Formula, Space group, Case, Theory, Remark, Isotropic hyperfine interaction with the ²⁹Si nucleus [MHz], ²⁹Si anisotropic hyperfine parameter b (with A∥ = a + 2b) [MHz]
4H-SiC, P63mc, "nearest-neighbor F(C)–Be(Si) pair, 4H polytype, charge 0, spin 1/2, on the hexagonal site of Si and the quasi-cubic site of C, about C1 symmetry, nucleus: Si with 4 C at 1.88 to 1.89 Å, 2.91 Å from the atom with the most spin", hybrid DFT (HSE06), this charge is never the stable one; the isotropic part lacks core polarization, -35.0, -2.06